Simulation summary

r2SCAN+rVV10 predicts that one CH4 molecule on free-standing monolayer h-BN with a ten-atom hole (two fused rings) whose 8 rim atoms each carry one H (the relaxed defect's two sides differ, and one is called the upper) has a change in zero-point energy on going from the free gas to the transition state for passing through of 0.062 eV.
r2SCAN+rVV10 predicts that one N$_2$ molecule interacting with a free-standing graphene sheet with a naphthalene-shaped ten-atom vacancy whose 8 edge atoms are each bonded to one H atom has a change in zero-point energy on going from the free gas to the transition state for passing through of 0.025 eV.